1. Re2Mo2ScC4 [No. 164], (01-11)-oriented surface: r2SCAN work function 4.2 eV
2. NiW3 [No. 65]: r2SCAN computed band gap 0.0 eV
3. Ni4CuSe5 [No. 59]: r2SCAN+rVV10 computed band gap 0.0 eV
4. Ni2CuO3 [No. 40], transition: Néel: HSE06 fit to orders, Monte Carlo (remark: from a model that lacks a coupling along its rows) Néel temperature by the fit to orders in HSE06 264 K
5. L21 MnRh2Si, (211)-oriented surface: r2SCAN work function 4.2 eV
6. Fe3Ge [No. 139]: r2SCAN with spin-orbit coupling, self-consistent self-consistent anisotropy constant K in r2SCAN -3.30 MJ/m³, self-consistent anisotropy energy per magnetic atom in r2SCAN -0.339 meV
7. TiAl2S4 [No. 5]: r2SCAN+rVV10 density 3.13 g/cm³, energy above competing phases 55 meV/atom, cohesive energy 4.86 eV/atom, states at Fermi level 0.13 per eV per atom
8. AsSe2 [No. 4], scheme: MBD, parts: chains: HSE06+MBD (on r2SCAN+rVV10's structures) binding energy of chains in HSE06+MBD 177 meV/Å
9. HgNaAs [No. 62], (100)-oriented surface: r2SCAN surface energy 0.3 J/m²
10. CoZn2CaTe4 [No. 166]: r2SCAN (remark: the magnetic order is undecided) largest atomic moment 1.21 μB, magnetisation 0.00 T, size of the spin polarisation at Fermi level 0.00 %, lead of parallel spins over the best other order -1 meV per magnetic atom
11. SrFe2O3(O2) [Amm2]: r2SCAN+U largest atomic moment 3.66 μB, magnetisation 0.00 T, lead of parallel spins over the best other order -270 meV per magnetic atom
12. Sb3Te5 [No. 8]: r2SCAN+rVV10 density 6.35 g/cm³, energy above competing phases 11 meV/atom, cohesive energy 2.72 eV/atom, states at Fermi level 0.13 per eV per atom
13. In4Pa2O11 [P2]: r2SCAN energy of formation -2.6 eV per atom
14. Au5VO4 [I-4]: r2SCAN+U density 11.22 g/cm³, energy above competing phases 231 meV/atom
15. Sc2MnBaS5 [No. 63]: r2SCAN volume 24 Å³ per atom
16. Fe3Li5O8 [No. 12]: r2SCAN+U density 3.96 g/cm³, energy above competing phases 29 meV/atom
17. Ir6TaHf [No. 225]: r2SCAN computed band gap 0.0 eV
18. Hf5Nb3 [Immm]: r2SCAN density 11.74 g/cm³, energy above competing phases 49 meV/atom, cohesive energy 6.34 eV/atom, states at Fermi level 1.19 per eV per atom
19. CaI2 [P42/mnm]: r2SCAN+rVV10 density 3.90 g/cm³, energy above competing phases 44 meV/atom, cohesive energy 3.51 eV/atom [expt.: CaI2 (P-3m1): density 3956 kg/m³ (298 K), cohesive energy 221.3 kcal/mol, or 3.199 eV per atom]
20. C12H8N4S2 [P21/c]: HSE06+D3 energy of formation 0.2 eV per atom
21. HfAlBO5 [No. 15]: r2SCAN energy of formation -3.2 eV per atom
22. molybdenum tribromide (MoBr3) [No. 193]: r2SCAN+U+rVV10 largest atomic moment 2.25 μB, magnetisation 0.00 T, lead of parallel spins over the best other order -128 meV per magnetic atom
23. LaLiSe2 [No. 166], (0001)-oriented surface: r2SCAN ionization potential 5.2 eV
24. V2FeIr [P-3c1]: r2SCAN largest atomic moment 2.73 μB, magnetisation 0.00 T, size of the spin polarisation at Fermi level 0.00 %, lead of parallel spins over the best other order -19 meV per magnetic atom
25. In2SiSe5 [Pnnm]: r2SCAN+rVV10 volume 29 Å³ per atom
26. TcAg2Zn [P2/m]: r2SCAN density 10.08 g/cm³, energy above competing phases 40 meV/atom, cohesive energy 3.38 eV/atom, states at Fermi level 0.35 per eV per atom
27. RhSc3FeCu3O9 [No. 156]: r2SCAN+U density 5.04 g/cm³, energy above competing phases 25 meV/atom
28. Cr6La6O17 [No. 5]: r2SCAN+U energy of formation -3.1 eV per atom
29. V2ScYGe2 [No. 107]: r2SCAN bulk modulus 90 GPa
30. Mo2FeO4 [No. 46]: r2SCAN shear modulus 67 GPa, Young's modulus 179 GPa
31. Sc2SnSiSe6 [C2/c]: r2SCAN+rVV10 net moment 0.0 μB per atom
32. RbNbO3 [Fd-3m]: r2SCAN net moment 0.0 μB per atom